{"formula": "a-SiO2 slab with 4.1 surface OH per nm²", "case": "reaction O-H* + HfCp2Me2 → O-Hf(C5H5)2Me* + CH4 (HfCp2Me2 = bis(cyclopentadienyl)dimethylhafnium), slab cell with a surface area of 1.45 nm²", "xc": "HSE06-D3(BJ)//r2SCAN+rVV10", "remark": "r2SCAN+rVV10 missed its lab check on barriers; a lower path may exist; one patch of a glass that a learned potential made; the slab has a lower form", "activation barrier (from the adsorbed state) [eV]": 0.51, "transition-state energy (relative to the separated reactants) [eV]": -0.84}
{"formula": "Si(111) surface with each topmost Si atom bonded to one H atom", "case": "etch step (*Si)3Si(OH) + H2O(g) → (*Si)2Si(OH)2 + *SiH (H2O breaking the Si-Si back bond), 1.15 nm² slab model", "xc": "rev-vdW-DF2//r2SCAN+rVV10", "remark": "r2SCAN+rVV10 missed its lab check on barriers", "activation barrier (from the adsorbed state) [eV]": 1.94, "transition-state energy (relative to the separated reactants) [eV]": 1.50, "reverse barrier [eV]": 1.60}